First-principles data

## monoclinic In4TeSeS2 in Cm
r2SCAN+rVV10 results
harmonic mean of the directional hole effective masses: 0.259 m_e

## tetragonal CdPb3O4 in P4mm
rev-vdW-DF2 results
harmonic mean of the directional hole effective masses: 0.875 m_e

## monoclinic AlGaBP3 in Pm
GGA-PBE results
harmonic mean of the directional hole effective masses: 0.278 m_e
alloy formation enthalpy from the Pm parent compounds Ga2BP3 and Al2BP3: 3.001 meV atom⁻¹

## hexagonal gallium monosulfide, free-standing 2D crystal, thickness of 2 layers
PBE+D3(BJ) results
harmonic mean of the directional hole effective masses: 4.325 m_e

## monoclinic Li6AsPO8 in Pm
GGA-PBE results
remark: doubtful
harmonic mean of the directional hole effective masses: 3.477 m_e

## Sb3AsO6 in P21
rSCAN results
harmonic mean of the directional hole effective masses: 1.387 m_e

## orthorhombic Si3Ge2Sn in Imm2
GGA-PBE results
remark: doubtful: the gap is so narrow that the bands may be inverted
harmonic mean of the directional hole effective masses: 0.126 m_e

## Ca12N4As3P in Pm
GGA-PBEsol results
harmonic mean of the directional hole effective masses: 0.293 m_e
alloy formation enthalpy from the Pnma parent compounds Ca3NAs and Ca3NP: 1.732 meV atom⁻¹

## HfSn2S5Se in Cm
rev-vdW-DF2 results
harmonic mean of the directional hole effective masses: 0.606 m_e

## AlIn3Ga4O12 in P-3m1
GGA-PBE results
remark: doubtful
harmonic mean of the directional hole effective masses: 1.775 m_e

## monoclinic In4P3As in Cm
GGA-PBEsol results
harmonic mean of the directional hole effective masses: 0.094 m_e
GH: 30.65 GPa
E_Hill: 79.43 GPa
ν_VRH: 0.296
Vickers hardness HV from an empirical formula: 4.628 GPa

## monoclinic W2Mo2Te3SSe4 in Pm
r2SCAN+D3(BJ) results
harmonic mean of the directional hole effective masses: 1.095 m_e
alloy formation enthalpy from the Pm parent compounds WMoS2Se2 and WMoTe2Se2: 11.90 meV atom⁻¹

## monoclinic Pb4S2SeTe in C2/m
GGA-PBE results
remark: doubtful
harmonic mean of the directional hole effective masses: 0.133 m_e

## rhombohedral boric oxide (B2O3) in R-3c, free-standing 2D crystal, thickness of 4 layers
DFT-LDA results
harmonic mean of the directional hole effective masses: 1.270 m_e

## seifertite (silicon dioxide) in Pbcn
GGA-PBEsol results
harmonic mean of the directional hole effective masses: 1.011 m_e

## cubic Li4Mg4As3P in P-43m
GGA-PBEsol results
harmonic mean of the directional hole effective masses: 0.300 m_e
GH: 38.76 GPa
E_Hill: 92.69 GPa
highest Γ-point phonon frequency of the simulation cell: 416.4 cm^-1
alloy formation enthalpy from the F-43m parent compounds LiMgP and LiMgAs: 2.452 meV atom⁻¹
ν_VRH: 0.196

## trigonal Sc2Ge2SeS4 in P3m1
rVV10 results
harmonic mean of the directional hole effective masses: 0.716 m_e
highest Γ-point phonon frequency of the simulation cell: 322.5 cm^-1

## trigonal CaPbMg4S6O24 in P-3
GGA-PBE results
remark: doubtful
harmonic mean of the directional hole effective masses: 7.374 m_e

## monoclinic cadmium metastannate (CdSnO3) in C2/m
GGA-PBEsol results
remark: doubtful
harmonic mean of the directional hole effective masses: 3.150 m_e

## monoclinic Sn3S2Se4 in C2/m
DFT-LDA results
harmonic mean of the directional hole effective masses: 0.516 m_e
GH: 22.24 GPa
E_Hill: 55.98 GPa
ν_VRH: 0.259

## 3R-molybdenum(IV) sulfide, free-standing 2D crystal, thickness of 2 layers
r2SCAN+D3(BJ) results
harmonic mean of the directional hole effective masses: 1.028 m_e

## Al3Ga2P3As2 in Cm
GGA-PBE results
harmonic mean of the directional hole effective masses: 0.245 m_e

## orthorhombic In2Ga2P3As in Amm2
GLLB-SC results
harmonic mean of the directional hole effective masses: 0.184 m_e

## TeSe11 in C2
PBE+D3(BJ) results
harmonic mean of the directional hole effective masses: 0.200 m_e
GH: 19.17 GPa
E_Hill: 47.15 GPa
highest Γ-point phonon frequency of the simulation cell: 218.3 cm^-1
mixing energy relative to Te and Se in the P3121 structure: 2.759 meV atom⁻¹
ν_VRH: 0.230

## HfSSe in P2/m, sheet, 1 layer
optB88-vdW results
harmonic mean of the directional hole effective masses: 0.192 m_e

## rhombohedral Sc2InGaO6 in R3
GGA-PBE results
harmonic mean of the directional hole effective masses: 1.463 m_e

## monoclinic PbCd2SeTe2 in Cm
LAK results
harmonic mean of the directional hole effective masses: 0.554 m_e

## monoclinic Ge2Sb4Se3Te5 in Cm, free-standing 2D crystal, thickness 1 layer
r²SCAN results
harmonic mean of the directional hole effective masses: 0.351 m_e

## orthorhombic hafnium germanate (HfGeO4) in Cmmm
GGA-PBE results
harmonic mean of the directional hole effective masses: 1.772 m_e
GH: 108.8 GPa
E_Hill: 277.4 GPa
ν_VRH: 0.275
polycrystalline longitudinal sound velocity: 6.747 km s⁻¹

## Mg2CdZnO4 in R3m
LAK results
harmonic mean of the directional hole effective masses: 1.238 m_e

## trigonal Ga2TeSe in P-3m1, free-standing 2D crystal, thickness of 2 layers
PBE+D4 results
harmonic mean of the directional hole effective masses: 1.067 m_e

## monoclinic Sn2SSe3 in Pm
r2SCAN+rVV10 results
remark: doubtful
harmonic mean of the directional hole effective masses: 0.626 m_e